First-principles data

[PBEsol on r2SCAN geometries] tetragonal Ta [P42/mnm], diffusion of interstitial chromium (remark: not checked against measurements): formation energy of the highest transition state for Cr migration, referenced to bulk Cr = 3.66 eV
[PBEsol on r2SCAN geometries] MoSi2 [I4/mmm], In migration by the interstitial mechanism (remark: not checked against measurements; may not be converged with the cell's size; a lower, disordered structure isn't counted): formation energy of the highest transition state for In migration, referenced to bulk In = 9.18 eV